Calculated properties

At the mBJ level, magnesium diiodide (R-3m) (biaxially strained by -2.4% in the (0001) plane) shows a computed direct gap Eg,dir of 4.638 eV.
According to HSE06 hybrid DFT, Au2P3 (C2/m) (under uniaxial strain of +3% in the [001] direction) (remark: doubtful: the gap is so narrow that the bands may be crossed or inverted) has a computed direct gap Eg,dir of 0.574 eV.
At the PBE+D3(BJ) level, ordered Sn1.5Ge0.5SiN4 (Pm) shows a computed direct gap Eg,dir of 1.077 eV.
At the r2SCAN meta-GGA level, GeZrO3 (P4mm) shows a computed direct gap Eg,dir of 2.543 eV.